Y3As2Bi in P-3m1 by HSE06 hybrid DFT (remark: without LO-TO splitting) => top zone-centre optical mode 208 1/cm
RuNbAs in F-43m by DFT-LDA (remark: without LO-TO splitting) => top zone-centre optical mode 253 1/cm
Ga2AgHf3 in P4/mmm by r2SCAN meta-GGA (remark: without LO-TO splitting) => top zone-centre optical mode 204 1/cm
Fe2Rh in Fd-3m by r2SCAN meta-GGA (remark: without LO-TO splitting) => top zone-centre optical mode 477 1/cm
LaHS2 in P21/m, -2% uniaxial strain along [100] by PET-MAD-S 1.6 (machine-learned potential) (remark: without LO-TO splitting) => top zone-centre optical mode 2668 1/cm
InPd3Mg4 in P4/mmm by HSE06 hybrid DFT (remark: without LO-TO splitting) => top zone-centre optical mode 286 1/cm
Ga2PAs in R-3m by r2SCAN meta-GGA (remark: without LO-TO splitting) => top zone-centre optical mode 379 1/cm
In2Ni3W in P4/mmm, lattice parameters set to WNi3Mg2 values by HSE06 hybrid DFT (remark: without LO-TO splitting) => top zone-centre optical mode 252 1/cm
IrOI2 in Immm by rVV10 (remark: without LO-TO splitting) => top zone-centre optical mode 758 1/cm
RuAsP in Pmn2_1 by PET-OMat-S+D3(BJ) (machine-learned potential) (remark: without LO-TO splitting) => top zone-centre optical mode 463 1/cm
Pt2Au in P-3m1 by PET-OMAD-S (machine-learned potential) (remark: without LO-TO splitting) => top zone-centre optical mode 155 1/cm
Zn2CdSe3 in P3m1 by Stillinger-Weber (force field) (remark: without LO-TO splitting) => top zone-centre optical mode 325 1/cm